Calculated properties

r2SCAN on HSE06 geometries predicts that the Be_Al-Be_Al associate in wurtzite AlN (P63mc, hexagonal) (charge -1, spin 1/2, about Cs symmetry, nucleus: N with 1 Be at 1.71 Å and 3 Al at 1.88 Å, 3.22 Å from the atom with the most spin) (remark: in a test radical the isotropic part was over 25% off the all-electron value) has a ¹⁴N Fermi contact hyperfine constant of 2.42 MHz and an axial part b of the ¹⁴N hyperfine interaction (A∥ = a_iso + 2b) of 1.26 MHz.